First-principles data

compound; symmetry; system; functional; mean distance to the nearest neighbour [Å]; distance between the film's outermost nuclei [Å]; shortest distance between two atoms [Å]
FeNbGe; Pnma; (010) surface plane, film thickness 5.7 Å; DFT (r2SCAN); 2.425; 4.391; 2.390